DFT results

With r2SCAN+rVV10, we obtain for the NbGe2 (10-11) [P6_222]/ZrO2 (100) [Pca2_1] interface (remark: this method failed a lab check: work of separation) a W_sep of 1.18 J/m2.

Calculations on MoSi-terminated A15-structured Mo3Si (001) covered by Cr (110) with r2SCAN+rVV10 yield a W_sep of 4.45 J/m2, a work of adhesion Wad (at most 2γ_metal) of 4.45 J/m2, a wetting angle of 65 ° and an interfacial distance of 2.06 Å.

Calculations on I-42d ZnSnP2(110) on F-43m ZnSe(110) with r2SCAN+rVV10 yield a W_sep of 1.44 J/m2, a min. cross-interface atomic distance of 2.31 Å and an interface dipole energy of -0.02 eV.

With r2SCAN+rVV10, we obtain for the Pb2ZrTiO6 (110) [I4mm] [perovskite (100)]/Bi2Al4O9 (001) [Pbam] interface a W_sep of 0.99 J/m2, a smallest cross-interface atomic separation of 2.16 Å and an interface dipole potential of 1.04 eV.

With r2SCAN+rVV10, we obtain for the HfS2 (0001) [P-3m1]/ZnSiN2 (100) [Pna2_1] interface a W_sep of 0.45 J/m2, a smallest cross-interface atomic separation of 1.87 Å and an interface dipole potential of 0.03 eV.

Calculations on Pb-terminated tetragonal perovskite-structured PbTiO3 (100) covered by TiAl (101) with r2SCAN+rVV10 (remark: this method failed its lab check) yield a W_sep of 1.04 J/m2, a work of adhesion Wad (at most 2γ_metal) of 1.04 J/m2 and a wetting angle of 119 °.

Calculations on R-3c Ga2O3(10-11) on Pnma SrCaGe(100) with r2SCAN+rVV10 yield a W_sep of 2.28 J/m2, a smallest cross-interface atomic separation of 2.18 Å and an interface dipole potential of 2.80 eV.

With r2SCAN+rVV10, we obtain for the C (0001) [P6_3/mmc]/Bi2Se3 (0001) [R-3m] interface (remark: this method failed a lab check: work of separation) a W_sep of 0.32 J/m2.

Calculations on Sr-terminated orthorhombic perovskite-structured SrZrO3 (010) covered by Nb (110) with r2SCAN+rVV10 (remark: this method failed a lab check: a work of adhesion's change between two substrates) yield a W_sep of 1.30 J/m2, a work of adhesion Wad (at most 2γ_metal) of 1.30 J/m2 and a wetting angle of 118 °.

Calculations on B-terminated aluminium diboride-structured HfB2 (0001) covered by Au (001) with r2SCAN+rVV10 yield a W_sep of 2.95 J/m2, a work of adhesion Wad (at most 2γ_metal) of 2.79 J/m2, a wetting angle of 0 ° and an interfacial distance of 2.10 Å.

Calculations on Cu(001) on MoB2(01−12) (rhombohedral MoB2 structure) with r2SCAN+rVV10 yield a W_sep of 3.51 J/m2, a work of adhesion Wad (at most 2γ_metal) of 3.51 J/m2, a wetting angle of 43 ° and an interfacial distance of 1.57 Å.

Calculations on the CaIn2P2 (10-10) [P6_3/mmc]/InGaAs2 (100) [P-4m2] [zincblende (110)] interface with r2SCAN+rVV10 yield a W_sep of 0.75 J/m2, a smallest cross-interface atomic separation of 2.54 Å and an interface dipole potential of -0.88 eV.

Calculations on fluorite-structured NiSi2 (111) covered by Na (110) with r2SCAN+rVV10 yield a W_sep of 1.47 J/m2, a work of adhesion Wad (at most 2γ_metal) of 0.53 J/m2, a wetting angle of 0 ° and an interfacial distance of 2.15 Å.

Calculations on the Co2FeAl (110) [Fm-3m]/KMgH3 (110) [Pm-3m] interface with r2SCAN+rVV10 (remark: this method failed a lab check: work of separation) yield a W_sep of 1.36 J/m2.

With r2SCAN+rVV10, we obtain for the RbO (001) [Immm]/PdSe2 (001) [Pbca] interface a W_sep of 0.53 J/m2, a smallest cross-interface atomic separation of 3.46 Å and an interface dipole potential of -3.37 eV.

Calculations on the NdZn (100) [Pm-3m]/ThCl4 (001) [I4_1/amd] interface with r2SCAN+rVV10 (remark: this method failed a lab check: work of separation) yield a W_sep of 0.82 J/m2.